DFT results

At the r²SCAN level, Sc3GaN2 (P63/mmc) shows a relative spread of the superconducting gap over the Fermi surface (r2SCAN, with any SOC correction) of 201 %, an intrinsic London penetration depth of 72 nm, a ξ$_0$ (clean limit, r2SCAN + any SOC correction) of 54 nm, a λ⟨ω²⟩ (r2SCAN, with any SOC correction) of 365 meV² and a logarithmic moment ω$_{log}$ of the Eliashberg spectral function at the r2SCAN level, after any spin-orbit correction of 6.6 meV.

According to r2SCANh, VO$_2$(B) (C2/m, No. 12) (remark: the magnetic order is undecided) has a largest atomic magnetic moment of 0.86 Bohr magnetons and a spontaneous magnetization of 0.35 T.

According to HSE06, TiZrPb$_2$O$_6$ (R3, No. 146) has a calculated minimum direct energy gap of 3.93 eV.

At the Meep, on r2SCAN+U with the gap of HSE06 level, V$_4$Ni$_2$O$_9$ (Cc, No. 9) (gap: HSE06, wavelength: 325, period: 89, width: 27, height: 134) shows a wire-grid polarizer extinction ratio at 325 nm of 3.9 dB and a wire grid polarizer transmission (325 nm) of 88 %.